Calculated properties

According to rev-vdW-DF2, Ni(CO)₃ adsorbed on (110)-oriented, Al/Ni-terminated NiAl after predeposition of 12.8 Al atoms per nm² (0.94 nm² cell) (remark: this method missed its lab check on clean surfaces; the surface itself rearranges) has a reaction energy to form it from solid nickel and gaseous CH₄, H₂O and H₂ of 5.03 eV and a ΔE_ads relative to the clean surface (positive = weaker adsorption) of 0.49 eV.

At the r²SCAN+rVV10//rev-vdW-DF2 level, SiBr adsorbed on Si-terminated ZrSi2(021) (axes c < a < b) (remark: the same calculation in rev-vdW-DF2 missed its lab check) shows a formation energy relative to SiH₄(g), HBr(g) and H₂(g) of -1.82 eV.